DFT results

ωB97M-V//ωB97X-D3(BJ) gives the gas-phase dissociative electron attachment e⁻ + AlH2(NMe2) → AlH2 + NMe2⁻ (remark: not checked against measurements) a thermodynamic energy threshold E_thr at 0 K of 3.65 eV.
PBE0-D3(BJ)//ωB97X-D3(BJ) predicts that the electron-attachment-induced cleavage of vapor-phase BF(NH2)2 into neutral B(NH2)2 and the atomic fluorine anion (remark: not checked against measurements) has a thermodynamic energy threshold E_thr at 0 K of 3.79 eV.